Compound, System, Method, Remark, Result
"dehydrated a-SiO2 surface carrying free OH groups (1.4 per nm²) alongside strained, exposed Si atoms", "C atom (bonded to 2 H, C and S) of intact adsorbed BuSH, coverage 0.69 per nm²", r2SCAN on r2SCAN+rVV10 geometries, "one small patch, and a learned potential made the glass; the surface is metastable, as it has a lower form", "initial-state Bader charge of C (no core hole) -0.09 e; C Bader charge (core-hole state, incl. hole charge) -1.05 e; adsorbate's uptake of Bader electrons in response to core ionisation (overstates the charge transfer) 0.14"
bare TiN(100), "C atom (bonded to 2 H, C and Al; one of 2 alike) of intact adsorbed AlEt3, coverage 0.86 per nm²", r2SCAN on r2SCAN+rVV10 geometries, the hole is probably overscreened in this small cell, "C Bader charge (core-hole state, incl. hole charge) -1.31 e; adsorbate's uptake of Bader electrons in response to core ionisation (overstates the charge transfer) 0.38"
clean (0001)-oriented α-Al2O3 surface, "C atom (in C3H5O2; bonded to 2 H and 2 C) of reacted EtCOOH (split into C3H5O2 (on Al) and H (on O)), coverage 0.73 per nm²", r2SCAN on r2SCAN+rVV10 geometries, other products may be lower, "initial-state Bader charge of C (no core hole) 0.01 e; C Bader charge (core-hole state, incl. hole charge) -1.07 e; adsorbate's uptake of Bader electrons in response to core ionisation (overstates the charge transfer) 0.07"
Ru(0001) surface with a 1/4 ML p(2×2) oxygen adlayer in hcp hollow sites, "C atom (in C9H15Pt; bonded to 3 C and Pt, and to Ru of the surface) of the adsorbed product of the step Pt(MeCp)Me3 → C9H15Pt* + H* (Pt(MeCp)Me3 dissociates at a C-H bond of the ring's methyl), coverage 0.99 per nm²", r2SCAN on r2SCAN+rVV10 geometries, the product may have lower forms, "initial-state Bader charge of C (no core hole) -0.20 e; C Bader charge (core-hole state, incl. hole charge) -1.21 e; adsorbate's uptake of Bader electrons in response to core ionisation (overstates the charge transfer) 0.63"
clean NiAl(110) surface, "C atom (in C5CrO5; bonded to Cr, and to 2 Ni and 2 Al of the surface) of reacted Cr(CO)6 (split into C5CrO5 (on Al and Ni) and CO (on Ni)), coverage 1.08 per nm²", r2SCAN on r2SCAN+rVV10 geometries, other products may be lower, "initial-state Bader charge of C (no core hole) -1.68 e; C Bader charge (core-hole state, incl. hole charge) -1.74 e; adsorbate's uptake of Bader electrons in response to core ionisation (overstates the charge transfer) 1.05"
bare Mo(110), "C atom (bonded to H, 2 C and Mg; one of 2 alike) of intact adsorbed MgCp2, coverage 0.89 per nm²", r2SCAN on r2SCAN+rVV10 geometries, "partly dissociated, with a bond stretched by over 18%", "initial-state Bader charge of C (no core hole) -0.30 e; C Bader charge (core-hole state, incl. hole charge) -1.38 e; adsorbate's uptake of Bader electrons in response to core ionisation (overstates the charge transfer) 0.78"
"Si(100)-p(2×2) (clean, buckled dimers)", "C atom (in C6H7; bonded to H and 2 C; one of 4 alike) of reacted Pt(MeCp)Me3 (split into C8H13Pt (on Si) and CH3 (on Si)), coverage 0.85 per nm²", r2SCAN on r2SCAN+rVV10 geometries, "other products may be lower; less sure, as electrons probably drifted into a level that the hole pulls down", "C Bader charge (core-hole state, incl. hole charge) -1.20 e; adsorbate's uptake of Bader electrons in response to core ionisation (overstates the charge transfer) 0.31"
baddeleyite-type hafnium dioxide, "S_O-C_O complex, charge 0, on the O site with 3 Hf at 2.04 to 2.14 Å and the O site with 4 Hf at 2.14 to 2.25 Å, atom: C with 1 S at 1.82 Å and 4 Hf at 2.18 to 2.62 Å, part of the defect", DFT-r2SCAN, -, ground-state partial charge on carbon from Bader analysis -1.39 e